First-principles data

B2 IrAl(110) [Pm-3m, no. 221], t<sub>film</sub> = 8.4 Å | DFT (PBE) (remark: doubtful: it includes the strain energy of another functional's geometry) | γ<sub>surf</sub> 1.9 J/m^2
Ga<sub>2</sub>TeSe, 2D slab | DFT (PBE) (remark: doubtful) | ionisation energy 5.0 eV
Cu<sub>2</sub>InGaO<sub>4</sub>(10-10) [P-3m1, no. 164], t<sub>film</sub> = 8.2 Å | revPBE+D3(BJ) (remark: doubtful: it includes the strain energy of another functional's geometry) | γ<sub>surf</sub> 1.1 J/m^2
SnSiGe2 [P3m1], Bi substituting for Sn, 1 in 9 | DFT-LDA (remark: doubtful: it includes the strain energy of another functional's geometry) | substitutional energy 1.0 eV